Simulation summary

Calculations on Ru7Pd (Im-3m, #229) (constrained to the Fe7Pd lattice) with HSEsol yield a lowest optical phonon at the zone centre (negative if imaginary) of -347.9 cm⁻¹. Calculations on PdGaSn (F-43m, #216) with PBEsol (remark: without LO-TO splitting) yield a highest zone-center phonon of 167 cm⁻¹. With r²SCAN, we obtain for YZn2Al (R-3m, #166) (constrained to the YPd2Al lattice) a calculated band gap of 0.0 eV. With PET-OMAD-S (machine-learned potential), we obtain for TiTaNbAl (F-43m) a longitudinal speed of sound in a polycrystal of 4.718 km/s, a transverse speed of sound in a polycrystal of 2.030 km/s and an elastic Debye temperature of 267.2 K.